{"compound": "CdSnGeO4", "space_group": "Pmc21", "method": "PBEsol+U", "harmonic mean of the directional hole effective masses [m₀]": 0.804}
{"compound": "F6 Fr2 Na1 Tl1", "space_group": "Fm-3m, no. 225", "method": "PBEsol", "remark": "doubtful", "harmonic mean of the directional hole effective masses [m₀]": 6.157}